We ran rev-vdW-DF2 on CH3 adsorbed on Al-terminated RuAl(100) precovered with 2.5 acac per nm² (1.61 nm² cell, acac: acetylacetonate) and found that its nearest-neighbour C_ads–Al_surf distance is 2.02 Å and its carbon–hydrogen bond length in the adsorbate is 1.10 Å.
We ran DFT (PBEsol) on Co at the Rh(111)/Ti(0001) coincidence interface (areal solute density 1/1.00 nm⁻², commensurate 16:13 surface cells, θ = 13.9°, ε(Ti) = 1.6%, 1.6%) (remark: the same calculation in r2SCAN missed its lab check; an idealized interface, with no sites tried inside the Ti; a lower structure may exist; the conductor would break within itself first) and found that its Rice-Wang ΔW_sep per solute, solute retained on the cleaved Rh surface (< 0 embrittling) is -0.08 eV.
We ran PBEsol on HSE06 geometries on an O_N-O_N pair in h-BN (#194) (at the measured lattice, charge +1, spin 1/2, about Cs symmetry, nucleus: N with 3 B at 1.45 Å, 3.88 Å from the atom with the most spin, mean of 2 alike) and found that its isotropic part of the nitrogen-14 hyperfine tensor is 1.01 MHz, its nitrogen-14 anisotropic hyperfine parameter (A∥ − a)/2 is 0.17 MHz, its ¹⁴N nuclear quadrupole coupling constant is -0.13 MHz and its N↑ − N↓ in the atom's Voronoi cell is 0.003 electrons.
We ran rev-vdW-DF2 on ZrF4/D0_23-ZrAl3(110) (Al-terminated) (remark: this method missed its lab check) and found that its surface binding energy of the adsorbate, Eb (negative if bound) is -2.19 eV and its ΔEf (vs. Zr(s), HF(g), H2(g)) is -8.58 eV.
We ran PBEsol on rescaled r²SCAN geometries on a free-standing 0.79 nm thick (10-10) film of NbSi2 (P6222) (11 atomic layers, both faces Si-terminated and cut 0.66 Å above the next Si layer) (remark: this method missed its lab check on elements' work functions) and found that its Φ is 4.42 eV.
When a Zn atom (bonded to 4 O; 3.41 Å from the defect) at interstitial H (charge -1; as H on metal; nearest metals Ga at 1.6 Å, Ga at 1.7 Å, Ga at 2.8 Å, Ga at 3.0 Å and Ga at 3.1 Å) in amorphous gallium zinc oxide with an atomic Ga:Zn ratio of 5:1 is calculated with LAK on r²SCAN geometries (remark: such values missed their lab check; a learned potential made the glass; usually not the lowest form at this charge), the nuclear quadrupole coupling constant C_Q of ⁶⁷Zn is 13.9 MHz.
We ran rev-vdW-DF2//r²SCAN+rVV10 on the removal of one surface atom as SiF4(g) on rearranged form of α-cristobalite SiO2(101) with NH2, after adsorbing 4.9 HF per nm² (1.63 nm² cell) (remark: not checked against measurements; an upper bound; the surface is metastable, as it has a lower form) and found that its lowest removal energy found among the sites, with any ligands supplied by the surface is 4.59 eV.
When Pd_i in ordered Hf0.5Zr0.5O2 (#2) (ordered alloy) is calculated with HSE06 hybrid DFT, the minimum Pd–O interatomic distance in charge state +3 is 1.96 Å, the minimum Pd–O interatomic distance in charge state +2 is 1.98 Å, the minimum Pd–O interatomic distance in charge state +1 is 2.12 Å, the minimum Pd–O interatomic distance in charge state 0 is 2.07 Å and the minimum Pd–O interatomic distance in charge state -2 is 2.12 Å.